Computed values

## Hf3Zr4TiN8 (space group P3m1)
LDA (VWN) results
electronic DOS in a window of about ±0.4 eV centered on the Fermi energy: 0.283 states/eV per atom